Calculated properties

## tetragonal Sr2TaNb4O9 (P4/mmm, No. 123)
r²SCAN+D3(BJ) results
density of states within about 0.4 eV of the Fermi energy: 0.183 states/eV per atom

## orthorhombic Ta2WVS8 (Imm2, No. 44), neutral Va_Ta defect, cell size N_atoms = 24
OFR2 results
density of states within about 0.4 eV of the Fermi energy: 0.500 states/eV per atom